Computed values

InRhS3 (I41/amd) was studied in r2SCAN meta-GGA, where its volume equals 21 Å³/atom. Within r²SCAN+U, ZnCr(BO3)2 (R-3) is found to have a bulk modulus of 181 GPa. The (2 1 0) surface plane of zirconium nitride Zr2N (P4_2/mnm) was studied in DFT (PBEsol), where its surface energy equals 2.1 J/m2. The (1 1 0) surface plane of pyrite-type RuS2 (Pa-3) was studied in r2SCAN meta-GGA, where its surface energy equals 1.6 J/m2.